Computed values

Compound & Symmetry & System & Method & Result \\
\hline
monoclinic ZrO2 & P21/c & Nb on Zr's site next to interstitial F, charge -2, spin 1, about C1 symmetry & HSE06 & net spin on all the F atoms 0.01 electrons; net spin on all the Nb atoms 1.46 electrons; net spin on all the O atoms 0.40 electrons; net spin on all the Zr atoms 0.13 electrons \\
A-La2O3 & - & F replacing O neighboring a La vacancy (F_O–V_La), S = 1/2 center of charge -3 and roughly Cs symmetry, on the O site coordinated by 4 La at 2.39 Å on average & r2SCAN on HSE06 geometries & net spin on all the F atoms 0.06 electrons; net spin on all the La atoms 0.53 electrons; net spin on all the O atoms 0.42 electrons \\
wurtzite GaN & P63mc & F on N's site next to Mn on Ga's site, charge -1, spin 5/2, about C1 symmetry & r2SCAN on HSE06 geometries & net spin on all the F atoms 0.06 electrons; net spin on all the Ga atoms 0.15 electrons; net spin on all the Mn atoms 4.47 electrons; net spin on all the N atoms 0.32 electrons \\
β-Ga2O3 & - & F replacing O neighboring Li replacing Ga (F_O–Li_Ga), charge +1, spin 1, on the Ga site with 4 O at a mean 1.84 Å and the O site with 3 Ga at a mean 1.91 Å, about Cs symmetry & DD-PBE0 on HSE06 geometries & net spin on all the F atoms 0.00 electrons; net spin on all the Ga atoms -0.04 electrons; net spin on all the Li atoms -0.01 electrons; net spin on all the O atoms 2.04 electrons \\
ordered Hf0.5Zr0.5O2 & No. 7 & F replacing O neighboring W replacing Hf (F_O–W_Hf), polar orthorhombic phase, Hf and Zr in alternate (001) planes, charge -1, spin 1, on the O site with 2 Hf and 1 Zr at a mean 2.11 Å, about C1 symmetry & DD-PBE0 on HSE06 geometries & net spin on all the F atoms 0.04 electrons; net spin on all the Hf atoms 0.05 electrons; net spin on all the O atoms 0.39 electrons; net spin on all the W atoms 1.55 electrons; net spin on all the Zr atoms -0.03 electrons \\